r2SCAN predicts that HfZrCN (P4mm) (remark: doubtful: two programs disagree under PBEsol) has a reflectance R at λ = 589 nm of 42.84 % and an extinction coefficient κ (λ = 589 nm) of 2.038.
r2SCAN gives AuAgCo4Y6 (I4/mmm) (remark: doubtful) a lowest ω_opt(Γ) (< 0 if imaginary) of 59.59 1/cm.
GLLB-SC gives potassium hexafluorophosphate (R-3) (+1.8% shear strain between [0001] and [11-20]) a CBM effective mass of 0.77 m_0.
MACE-MPA-0 (machine-learned potential) predicts that AuPd5C2 (C2) has a V/N of 13.8 Å³/atom.
GW (G0W0@r²SCAN) predicts that orthorhombic molybdenum(VI) fluoride (+0.75% uniaxial strain along [001]) has a theoretical bandgap energy of 7.62 eV.
r²SCAN+D3(BJ)-ATM predicts that Hf2C (P-3m1) has a V/N of 16.3 Å³/atom.
r²SCAN+D4 gives C2H12Ga2N2 (P2_1/c) (at 0.5 GPa) a CBM effective mass of 1.10 m_0.
PBEsol gives Be2HgZn2Se5 (R3m) (-0.75% uniaxial strain along [11-20]) a harmonic mean of the directional hole effective masses of 0.360 m_0, an energy relative to the unstrained structure of 0.306 meV atom⁻¹ and a longitudinal stress in uniaxial tension (+) or compression (−) of -0.565 GPa.
PET-OMat-S (machine-learned potential) gives NbMo2Te6 (C2/m) (remark: doubtful: it includes the strain energy of another functional's geometry) a ΔHf of -0.28 eV atom⁻¹.
PET-OMat-S+D3(BJ) (machine-learned potential) gives Al4AsSb3 (Amm2) an energy per atom referenced to the I-42m atomic arrangement of 12.31 meV atom⁻¹.
r2SCAN gives AlNi2 (I4/mcm) a mass density of 6.713 g/cc, a mean distance to the closest neighbouring atom of 2.346 angstrom, a length of lattice vector a of 5.352 angstrom, a lattice parameter c of 4.987 angstrom and an average distance from the Al site to its 10 nearest neighbors of 2.403 angstrom.
r2SCAN predicts that Ge2Si (I4/mcm) has a V/N of 17.6 Å³/atom.
PBEsol+DMFT gives HfTi2Se6 (C2/m) (-2.4% biaxial strain in the (001) plane, other dimensions held) a long-time d-shell moment in the paramagnet (maximum over sites) of 0.036 Bohr magnetons, a largest instantaneous d-electron local moment of 1.487 Bohr magnetons and a m*/m_band of 1.113.
rev-vdW-DF2 predicts that Nb2TiPtS8 (P3m1) (at 3 GPa) has a V/N of 17.9 Å³/atom.
SCAN gives InGa3PAs3 (Pmm2) a theoretical bandgap energy of 0.56 eV.
HSE06 gives AuRu3Hf8 (P4/mmm) a theoretical bandgap energy of 0.00 eV.